Within r2SCAN meta-GGA, InGaAl2N4 [P-42m] (-1% biaxial strain in the (001) plane) is found to have a strain normal to the (001) plane of 1.125 %.

Within HLE16, K4Se3S [P3m1] is found to have a hole mass (harmonic mean over directions) of 1.908 m_e.

orthorhombic Al$_{3}$BP$_{3}$Sb [Pmm2, No. 25] was studied in r2SCAN meta-GGA, where its volume equals 20.1 Å³/atom.

orthorhombic Nb$_{3}$C [Cmcm, No. 63] was studied in r2SCAN meta-GGA, where its phonon-limited resistivity at 300 K equals 26.6 μΩ cm.